DFT results

TlCl [I41/amd, #141] | r2SCAN+rVV10 | formation energy: -1.19 eV/atom [lab value: TlCl (Pm-3m): formation enthalpy = -204.9 kJ/mol (298 K)]
Ca2Pd2In [C2/c, #15] | r2SCAN, for the best-conducting or the mean polarisation (remark: above a zero of ε1 at 3.92 eV that is too damped to count) | energy of the lowest plasmon for the best-conducting or the mean polarisation: 10.28 eV
TmTl3 [P4/mmm, #123] | r2SCAN meta-GGA (remark: 4f moments left out) | magnetic moment: 0.00 μB/atom
NbOI2 [C2, #5] | r2SCAN+rVV10 | static dielectric constant: 13.8
KTcO3 [Pm-3m, #221] | PBEsol, from the Fermi surface | mean plasma frequency: 5.64 eV
BaPdAl3 [I4mm, #107], wavelength: 633, thickness: 10 | PBEsol, from the optical spectrum | plasma energy of the free electrons: 4.75 eV
Lu6(BO3)4(CO3)2(C2O4) [P21/c, #14], compare: mixture | RPBE against the same mixture | energy in RPBE above the mixture of its competing phases: 15 meV per atom
InNb2O5 [Cmmm, #65] | r2SCAN meta-GGA | magnetic moment: 0.00 μB/atom
KAcS2 [R-3m, #166] | r2SCAN meta-GGA | calculated band gap: 3.26 eV
InHfS2 [P63/mmc, #194] | r2SCAN meta-GGA | formation energy: -1.23 eV/atom
ZnNH [P4/nmm, #129] | rev-vdW-DF2 | formation energy: -0.13 eV/atom
NbO2Br [Ama2] | r2SCAN+rVV10 | calculated band gap: 2.15 eV
UTc2Sn [Fm-3m, #225] | r2SCAN meta-GGA | volume: 18.2 Å³/atom
Ba2Pt2S [R-3m, #166] | HSE06 hybrid DFT | formation energy: -1.38 eV/atom
Bi2ThO5 [C2/m, #12] | HSE06 hybrid DFT | calculated band gap: 2.99 eV
PdGeSe [P21/c, #14] | r2SCAN+rVV10 | magnetic moment: 0.00 μB/atom